compound  space group  theory  result
hexagonal B2Ir3Tb  P6/mmm  DFT (r2SCAN)  plasma energy (a) 3.4 eV; plasma energy (c) 5.9 eV
D022 HfAl3  I4/mmm  DFT (r2SCAN)  plasma energy 5.0 eV; root mean square Fermi speed 0.75 ×10⁶ m/s; coupling weighted logarithmic mean phonon energy 24 meV; coupling weighted root mean square phonon energy 29 meV; lambda times mean square phonon energy 170 meV²; phonon energy below which half of lambda lies 28 meV
orthorhombic AlDy  Pbcm  DFT (r2SCAN)  plasma energy 2.3 eV; root mean square Fermi speed 0.30 ×10⁶ m/s; coupling weighted logarithmic mean phonon energy 13 meV; coupling weighted root mean square phonon energy 18 meV; lambda times mean square phonon energy 100 meV²; phonon energy below which half of lambda lies 12 meV
tetragonal Au4ScY  P4/mmm  DFT (r2SCAN)  plasma energy 4.4 eV; root mean square Fermi speed 0.66 ×10⁶ m/s; states of both spins at Fermi level 0.34 per eV per atom; electron phonon coupling lambda 0.19; transport electron phonon coupling 0.20; phonon energy below which half of the transport coupling lies 9.5 meV